- SrRu₂Ga₂ [I4/mmm, No. 139]: MS2 energy of formation -0.15 eV/atom
- Mn₃Al₃SiGe₂ [Aem2, No. 39]: DFT (LDA) (remark: doubtful: it includes the strain energy of another functional's geometry) energy relative to the Fmm2 order -1.904 meV/atom
- Y₄Ni₃Pt [P4/mmm, No. 123], on the lattice of Y4Rh3Pt: hybrid DFT (HSE06) density of states within about 0.2 eV of the Fermi level 0.414 states/eV per atom
- ZrAgAl [P6̄2m, No. 189]: PET-MAD-S 1.6 (machine-learned potential) volume 18.7 Å³/atom
- Fe₂Co₃Ge [P3̄m1, No. 164]: DFT (r2SCAN) (remark: doubtful: two programs disagree under PBEsol) reflectance at 589 nm 60.42 %, refractive index at 589 nm 3.534, extinction coefficient at 589 nm 3.893, extinction coefficient at 193 nm 1.897
- Pt8Cu [I4/mmm]: PET-OMat-S (machine-learned potential) (remark: without LO-TO splitting) top optical phonon 176 cm-1
- NaSrSbCl₆ [P312, No. 149], on the lattice of NaCaSbCl6: DFT (r2SCAN) (remark: doubtful) mean electron mass 2.06 m_e
- Ru₂PtAgAl₆ [Amm2, No. 38]: DFT (LDA) (remark: doubtful: it includes the strain energy of another functional's geometry) energy of formation -0.60 eV/atom
- Cd5Be2S6Se [R3m]: PET-OMat-S+D3(BJ) (machine-learned potential) lowest optical phonon at the zone centre (negative if imaginary) 23.13 cm⁻¹
- ordered NaSe₀.₅S₀.₅ [P6₃mc, No. 186]: GLLB-SC mean electron mass 0.49 m_e
- W₅Rh [P4/mmm, No. 123]: DFT-PBEsol volume 15.4 Å³/atom
- BaGa₂Se₄ [Cccm, No. 66], +1.5% biaxial strain in the (010) plane: SCAN hole mass (harmonic mean over directions) 0.639 m_e